Simulation summary

Task: estimate the rev-vdW-DF2 result for the reaction RhCp(CO)2* → RhCp(CO)* + CO* on Rh(211) precovered with 7.9 O per nm² (1.78 nm² cell) (remark: this method missed its lab check on clean surfaces' barriers; the layer rearranges into a higher form than its reference, and a lower one may exist; an adsorbate's ring lies on the surface, and has nearly left its metal; the barrier may be too high, as the path starts above the reactants' lowest state).
Answer: activation barrier from the adsorbed reactant 0.52 eV

Q: What does r2SCAN+rVV10//rev-vdW-DF2 give for the bond-breaking step Ir(CH2CHCH2)(CO)3* → Ir(CH2CHCH)(CO)3* + H* on oxygen-precovered iridium (111), 7.4 O nm⁻² (1.61 nm² cell) (remark: the same calculation in rev-vdW-DF2 missed its lab check on clean surfaces' barriers; a ligand is bound by another atom than usual; an adsorbed state may be short-lived; the barrier may be far too high, as the path may not begin at the reactant's lowest pose)?
A: The activation barrier from the adsorbed reactant is 1.20 eV.

Q: What does optB88-vdW//rev-vdW-DF2 give for the reaction Ru(EtCp)(dmpd)* → Ru(cyclo[C(CH2CH3)CCHCHCH])(dmpd)* + H* on Ru(10-15) precovered with 5.9 NH per nm² (1.69 nm² cell, dmpd: 2,4-dimethylpentadienyl) (remark: the same calculation in rev-vdW-DF2 missed its lab check on clean surfaces' barriers; the layer rearranges into a higher form than its reference, and a lower one may exist; the search may have missed a lower arrangement of the layer)?
A: The activation barrier from the adsorbed reactant is 1.15 eV and the energy of the transition state relative to the gas-phase reactant is -1.01 eV.

Q: What does rev-vdW-DF2 give for the reaction Mo(N(CH3)2)4* → Mo(CH3NCH2)(N(CH3)2)3* + H* on Si-terminated tetragonal MoSi2(112) precovered with 4.8 H per nm² (1.65 nm² cell) (remark: this method missed its lab check on clean surfaces' barriers; the surface itself rearranges)?
A: The activation barrier from the adsorbed reactant is 0.96 eV.

Q: What does optB88-vdW//rev-vdW-DF2 give for the reaction HCOOH* → CHOH* + O* on Mo(321) precovered with 2.4 (Cp) per nm² (1.67 nm² cell) (remark: the same calculation in rev-vdW-DF2 missed its lab check on clean surfaces' barriers; the layer has a lower arrangement that the search missed)?
A: The activation barrier from the adsorbed reactant is 0.20 eV and the reverse activation barrier from the separately adsorbed products is 1.31 eV.

Task: estimate the r2SCAN+rVV10//rev-vdW-DF2 result for H2* → 2 H* on aluminum-terminated RuAl(100) precovered with 14.9 aluminum atoms per square nanometre (1.07 nm² cell) (remark: the same calculation in rev-vdW-DF2 missed its lab check on clean surfaces' barriers; the layer is metastable).
Answer: activation barrier from the adsorbed reactant 0.48 eV, reverse activation barrier from the separately adsorbed products 1.00 eV, energy of the transition state relative to the gas-phase reactant 0.42 eV and energy of the transition state less that on the clean surface, both relative to the gas -0.38 eV

Q: What does r2SCAN+rVV10//rev-vdW-DF2 give for the reaction CO* → C* + O* on Al/Cu-terminated θ-CuAl2(101) (remark: the same calculation in rev-vdW-DF2 missed its lab check)?
A: The activation barrier from the adsorbed reactant is 0.58 eV and the energy of the transition state relative to the gas-phase reactant is -0.17 eV.

Task: estimate the r2SCAN+rVV10//rev-vdW-DF2 result for SiCl3N(C(CH3)(NCH3))(CH3)(ads) → Me-amd(ads) + SiCl3(ads) on NiSi(010) with Ni/Si termination (axes b < a < c) (Me-amd: N,N'-dimethylacetamidinate) (remark: the same calculation in rev-vdW-DF2 missed its lab check; a lower, chelated state may have been missed; the saddle is mainly another motion than the bond's breaking).
Answer: activation barrier from the adsorbed reactant 1.22 eV